Simulation summary

Zn$_{2}$Sn$_{2}$AsBiSb$_{2}$ in C2 by HSE06 (remark: doubtful: it includes the strain energy of another functional's geometry) -> formation energy -0.11 eV per atom
TiTaCu$_{2}$Ge$_{4}$ in P4mm by AM05 (remark: doubtful: it includes the strain energy of another functional's geometry) -> formation energy -0.34 eV per atom
ScNi$_{2}$Pb in Fm$\bar{3}$m by rMS-RPBEl -> formation energy -0.30 eV per atom
RbKNaRhH$_{6}$ in P3m1 by r2SCAN+D3(BJ)-ATM+SOC -> formation energy -0.42 eV per atom
Mg$_{4}$PdGa in I422 by r²SCAN -> formation energy -0.36 eV per atom
CuAl$_{3}$As$_{2}$Se$_{2}$ in P$\bar{4}$m2 by mBEEF (remark: doubtful: it includes the strain energy of another functional's geometry) -> formation energy -0.68 eV per atom
BeZnBr4 in I222 by r2SCAN+D3(BJ) -> formation energy -1.23 eV per atom
kesterite Cu$_{2}$CdGeS$_{4}$ in I$\bar{4}$ by r²SCAN -> formation energy -0.53 eV per atom
RbKAuSb in P2$_{1}$/m by BEEF-vdW -> formation energy -0.53 eV per atom
Li$_{2}$TlSb in Fm$\bar{3}$m by MACE-MPA-0 (machine-learned potential) -> formation energy -0.41 eV per atom
HfZrTa$_{2}$N$_{2}$ in Imma by BEEF-vdW -> formation energy -1.08 eV per atom
Sc$_{6}$As$_{2}$PS$_{3}$ in C2/m by PBEsol -> formation energy -1.77 eV per atom
LaScZn4 in P6/mmm by PBEsol -> formation energy -0.36 eV per atom
Ca$_{2}$IrPtN$_{2}$ in Pmmm by r²SCAN -> formation energy -0.81 eV per atom
CoMn$_{7}$ in Fm$\bar{3}$m by PBEsol -> formation energy -0.01 eV per atom
ZnTl2SiP4 in I-42m by PBEsol -> formation energy -0.02 eV per atom
Zr$_{3}$SSe$_{3}$Te$_{2}$ in P3m1 by r²SCAN (remark: doubtful: it includes the strain energy of another functional's geometry) -> formation energy -1.43 eV per atom
Ga2AlP2As in I-4m2 by PET-OMat-S (machine-learned potential) -> formation energy -0.45 eV per atom
Ca$_{2}$La$_{2}$Ir in P4/mmm by mBEEF -> formation energy -0.37 eV per atom
Be$_{2}$Pb$_{2}$PAs$_{3}$ in C2 by PBEsol -> formation energy 0.00 eV per atom
CaGeSe$_{2}$ in Pm by SCAN+rVV10 -> formation energy -1.24 eV per atom
ordered ZnS0.25Se0.25Te0.5 in #25 by PBEsol -> formation energy -0.29 eV per atom
PbHg$_{2}$ZnS$_{4}$ in I$\bar{4}$2m by PET-OMAD-S (machine-learned potential) -> formation energy -0.36 eV per atom
Hf$_{2}$TaVC$_{4}$ in Cmmm by PBEsol -> formation energy -0.72 eV per atom
BiSF in P3m1 by PBEsol+D3(BJ) (remark: doubtful: it relaxed to a cell whose proportions differ from the given one's by over 8%) -> formation energy -1.31 eV per atom
AuAgSn in F-43m by N12 -> formation energy -0.03 eV per atom
BaPdSb2 in Cmcm by vdW-DF-cx -> formation energy -0.84 eV per atom
Rh$_{2}$Ru in Immm by HSE06 (remark: doubtful: it includes the strain energy of another functional's geometry) -> formation energy 0.01 eV per atom
Cs$_{2}$AuCl in Fm$\bar{3}$m by PET-OMat-S (machine-learned potential) -> formation energy -1.18 eV per atom
RbKAuP in P2$_{1}$/m by PET-OMat-S (machine-learned potential) -> formation energy -0.49 eV per atom
SrBiAgSe3 in Cmcm by r²SCAN -> formation energy -0.97 eV per atom
BeMgGe$_{2}$As$_{4}$ in I$\bar{4}$2m by vdW-DF3-opt2 (remark: doubtful: it includes the strain energy of another functional's geometry) -> formation energy -0.17 eV per atom